DFT results

Calculations on Al solute atom at the Σ9 (114) symmetric tilt grain boundary about the [1-10] axis in body-centred cubic W (area per solute atom of 0.85 nm²) with r²SCAN (remark: not checked against measurements) yield a free-surface segregation energy from a substitutional site in bulk W (negative if bound) (solute at its most stable site on either fracture surface) of -2.07 eV.